DFT results

* Mo5Ir4Rh (110) (space group P4/mmm, no. 123), 7.7-Å-thick slab: PET-OMAD-S (machine-learned potential) surface energy 3.14 J/m2
* VMo7 (space group P4/mmm), Fe substituting for Mo (site 2 of 4), 1 in 28: MACE-MPA-0 (machine-learned potential) substitution energy 0.72 eV
* Zr4IrGa (space group P4/mcc, no. 124), neutral v_Zr center, supercell size: 24 atoms: HISS density of states within about 0.4 eV of the Fermi level 0.813 states/eV per atom
* Ni5In2Sn (space group Cmmm, no. 65): HSE03 (remark: doubtful: the average over energy may be far from the value at the Fermi level itself, and can even change the other way) density of states within about 0.4 eV of the Fermi level 0.426 states/eV per atom